Task: estimate the DFT (r2SCAN) result for a neutral Sb-on-Pd antisite (site 2 of 5) in Pd14InSb (P4/mmm) (32-atom cell).
Answer: mean outward relaxation of the nearest neighbours around the defect 0.001 Å and largest displacement of a host atom 0.079 Å

Q: What does WC give for a molybdenum dopant on an aluminum site (MoAl) in aluminum nitride (AlN) (Fm-3m) (1 out of 27) (remark: doubtful: it includes the strain energy of another functional's geometry)?
A: The substitution energy E_sub is 4.32 eV.

Q: What does DFT-PBEsol give for a (110)-oriented Ta3Nb4 surface (I4/mmm) (11.6 Å thick film) (remark: doubtful)?
A: The electronic density of states near the Fermi level (within about 0.2 eV) is 1.425 states/eV per atom.

Task: estimate the DFT-PBEsol result for neutral interstitial oxygen (O_{i}) in CoCrFeO4 (Imma) (supercell size: 28 atoms, reference: pure elements) (remark: not the ground state; doubtful).
Answer: E_f 1.87 eV